Simulation summary

formula & space group & case & method & remark & surface energy σ [J/m^2] & expt. \\
\hline
SiC & P3m1, no. 156 & (11-20) slab, 4.6 Å thick film & DFT (PBEsol) & - & 2.66 & SiC (hexagonal, P63mc): mean surface energy 3 J/m² \\
SiC2 & P-3m1, no. 164 & (11-20) slab, 8.7 Å thick film & WC & doubtful: it includes the strain energy of another functional's geometry & 2.01 & - \\